DFT results

crystal & theory & remark & result \\
\hline
amorphous Ge$_{32}$Sb$_{37}$S$_{31}$ (at.%) & r2SCAN+rVV10 & a learned potential made the glass & ρ 4.777 g/cc; Young's modulus (Y) 34.969 GPa; average atomic coordination 3.043; bond length averaged over all bonds 2.563 Å; formation energy relative to the pure elements -0.029 eV atom⁻¹ \\
amorphous (SnO$_2$)$_{0.735}$(In$_2$O$_3$)$_{0.081}$(GeO$_2$)$_{0.13}$(SiO$_2$)$_{0.054}$ & r2SCAN+rVV10 & a learned potential made the glass & ρ 6.148 g/cc; Young's modulus (Y) 107.910 GPa; average cation coordination number 5.657; bond length averaged over all bonds 2.041 Å; formation energy relative to the pure elements -1.792 eV atom⁻¹ \\
amorphous Ti60Zr28Mg12 oxide & r2SCAN+rVV10 & a learned potential made the glass & ρ 4.377 g/cc; Young's modulus (Y) 130.893 GPa; average cation coordination number 5.976; bond length averaged over all bonds 2.018 Å; formation energy relative to the pure elements -3.384 eV atom⁻¹ \\
amorphous Co$_{86}$B$_{14}$ (at.%) & DFT (r2SCAN) & a learned potential made the glass & ρ 8.555 g/cc; average atomic coordination 12.31; bond length averaged over all bonds 2.433 Å; formation energy relative to the pure elements 0.068 eV atom⁻¹ \\
amorphous (Ta$_2$O$_5$)$_{0.639}$(GeO$_2$)$_{0.361}$ & r2SCAN+rVV10 & a learned potential made the glass & ρ 6.835 g/cc; Young's modulus (Y) 90.189 GPa; average cation coordination number 5.345; bond length averaged over all bonds 1.920 Å; formation energy relative to the pure elements -2.768 eV atom⁻¹ \\
amorphous As33Te57S10 & r2SCAN+rVV10 & a learned potential made the glass & ρ 5.160 g/cc; Young's modulus (Y) 18.741 GPa; average atomic coordination 2.427; bond length averaged over all bonds 2.629 Å; formation energy relative to the pure elements 0.088 eV atom⁻¹ \\
amorphous Ge$_{36}$Te$_{28}$S$_{36}$ (at.%) & r2SCAN+rVV10 & a learned potential made the glass & ρ 4.113 g/cc; Young's modulus (Y) 22.455 GPa; average atomic coordination 2.717; bond length averaged over all bonds 2.426 Å; formation energy relative to the pure elements -0.127 eV atom⁻¹ \\
amorphous (In$_2$O$_3$)$_{0.481}$(ZnO)$_{0.326}$(ZrO$_2$)$_{0.193}$ & r2SCAN+rVV10 & a learned potential made the glass & ρ 6.367 g/cc; Young's modulus (Y) 99.473 GPa; average cation coordination number 5.321; bond length averaged over all bonds 2.123 Å; formation energy relative to the pure elements -2.005 eV atom⁻¹ \\
amorphous (La$_2$O$_3$)$_{0.493}$(TiO$_2$)$_{0.313}$(ZrO$_2$)$_{0.194}$ & r2SCAN+rVV10 & a learned potential made the glass & ρ 5.848 g/cc; Young's modulus (Y) 96.893 GPa; average cation coordination number 6.579; bond length averaged over all bonds 2.339 Å; formation energy relative to the pure elements -3.681 eV atom⁻¹ \\
amorphous Zn53Sn30Si17 oxide & r2SCAN+rVV10 & a learned potential made the glass & ρ 5.446 g/cc; Young's modulus (Y) 104.900 GPa; average cation coordination number 4.782; bond length averaged over all bonds 1.971 Å; formation energy relative to the pure elements -1.920 eV atom⁻¹ \\
amorphous (Nb$_2$O$_5$)$_{0.67}$(La$_2$O$_3$)$_{0.33}$ & r2SCAN+rVV10 & a learned potential made the glass & ρ 5.21 g/cc \\
amorphous Ge$_{26}$Te$_{39}$Se$_{35}$ (at.%) & r2SCAN+rVV10 & a learned potential made the glass & ρ 4.87 g/cc \\
amorphous (HfO$_2$)$_{0.75}$(Y$_2$O$_3$)$_{0.25}$ & r2SCAN+rVV10 & a learned potential made the glass & ρ 7.819 g/cc; Young's modulus (Y) 124.721 GPa; average cation coordination number 6.367; bond length averaged over all bonds 2.185 Å; formation energy relative to the pure elements -3.795 eV atom⁻¹ \\
amorphous (Ga$_2$O$_3$)$_{0.333}$(GeO$_2$)$_{0.4}$(WO$_3$)$_{0.267}$ & r2SCAN+rVV10 & a learned potential made the glass & ρ 4.86 g/cc \\
amorphous (SiO$_2$)$_{0.87}$(K$_2$O)$_{0.13}$ & r2SCAN+rVV10 & a learned potential made the glass & ρ 2.244 g/cc; Young's modulus (Y) 45.147 GPa; average cation coordination number 4.531; bond length averaged over all bonds 2.018 Å; formation energy relative to the pure elements -2.874 eV atom⁻¹ \\
amorphous (HfO$_2$)$_{0.611}$(SrO)$_{0.278}$(La$_2$O$_3$)$_{0.111}$ & r2SCAN+rVV10 & a learned potential made the glass & ρ 7.403 g/cc; Young's modulus (Y) 94.225 GPa; average cation coordination number 6.333; bond length averaged over all bonds 2.296 Å; formation energy relative to the pure elements -3.650 eV atom⁻¹ \\
amorphous SiO$_2$–TiO$_2$ (86 mol% SiO$_2$, 14 mol% TiO$_2$) & r2SCAN+rVV10 & a learned potential made the glass; the cells have voids & ρ 2.37 g/cc \\
amorphous (ZrO$_2$)$_{0.475}$(Al$_2$O$_3$)$_{0.13}$(HfO$_2$)$_{0.203}$(SiO$_2$)$_{0.192}$ & r2SCAN+rVV10 & a learned potential made the glass & ρ 5.31 g/cc \\
amorphous (HfO$_2$)$_{0.449}$(TiO$_2$)$_{0.427}$(Al$_2$O$_3$)$_{0.124}$ & r2SCAN+rVV10 & a learned potential made the glass & ρ 6.191 g/cc; Young's modulus (Y) 130.510 GPa; average cation coordination number 5.699; bond length averaged over all bonds 1.993 Å; formation energy relative to the pure elements -3.462 eV atom⁻¹ \\
amorphous Al59Si41 oxynitride with 27% N & r2SCAN+rVV10 & a learned potential made the glass & ρ 2.964 g/cc; Young's modulus (Y) 158.720 GPa; average cation coordination number 4.234; bond length averaged over all bonds 1.767 Å; formation energy relative to the pure elements -2.539 eV atom⁻¹ \\
amorphous Ga$_8$As$_{42}$Te$_{10.5}$Se$_{39.5}$ (at.%) & a learned potential & - & ρ 4.582 g/cc; number density n 33.799 atoms/nm³; average coordination number Z 2.642 \\
amorphous (Ga$_2$O$_3$)$_{0.818}$(HfO$_2$)$_{0.182}$ & r2SCAN+rVV10 & a learned potential made the glass & ρ 5.764 g/cc; Young's modulus (Y) 121.469 GPa; average cation coordination number 4.842; bond length averaged over all bonds 1.926 Å; formation energy relative to the pure elements -2.194 eV atom⁻¹ \\
amorphous As28Ge18Se54 & r2SCAN+rVV10 & a learned potential made the glass & ρ 4.395 g/cc; Young's modulus (Y) 17.161 GPa; average atomic coordination 2.637; bond length averaged over all bonds 2.420 Å; formation energy relative to the pure elements -0.103 eV atom⁻¹ \\
amorphous (SiO$_2$)$_{0.26}$(TiO$_2$)$_{0.12}$(BaO)$_{0.06}$(TeO$_2$)$_{0.56}$ & r2SCAN+rVV10 & a learned potential made the glass & ρ 4.578 g/cc; Young's modulus (Y) 50.206 GPa; average cation coordination number 4.433; bond length averaged over all bonds 1.972 Å; formation energy relative to the pure elements -1.941 eV atom⁻¹ \\